Simulation summary

Crystal  System  Theory  Remark  Quadrupole coupling C_Q of ¹⁷O [MHz]
amorphous In-Ga-Zn oxide (In:Ga:Zn = 2:3:1)  O atom (bonded to 3 In; to 3 In and 1 Zn without the defect; 2.85 Å from the defect) at an O vacancy (charge +2; the missing O was bonded to 2 In, 1 Ga and 1 Zn; nearest metals In at 2.3 Å, In at 2.6 Å, Zn at 2.7 Å, Ga at 2.7 Å and In at 3.4 Å)  HSE06 on r²SCAN geometries  such values missed their lab check; a learned potential made the glass  4.70